Crystal	Symmetry	Functional	Electron effective mass [m_0]
Na₅TaO₅	C2/c, No. 15	r2SCAN meta-GGA	0.55
Pb₂MgO₅	Cmcm, No. 63	r2SCAN meta-GGA	0.23
WSeS	P6̄m2, No. 187	r2SCAN meta-GGA	0.46
HgGeSe3	C222	r²SCAN+rVV10	0.15
PbSnS2	Pmc21	r²SCAN+rVV10	0.24
Tl4SnS3	I4cm	r²SCAN+rVV10	0.34
BaMnAsF	P4/nmm, No. 129	r2SCAN meta-GGA	2.76
TlCdF3	Pm-3m	r2SCAN meta-GGA	0.62
scheelite-type YAsO₄	-	r2SCAN meta-GGA	0.55
Ga7Sb5Se2I2	Imm2	r²SCAN+rVV10	0.15
CaMn5As4	C2/m	r2SCAN meta-GGA	0.98
α-Mg₃Bi₂	P3̄m1, No. 164	r²SCAN+rVV10	0.18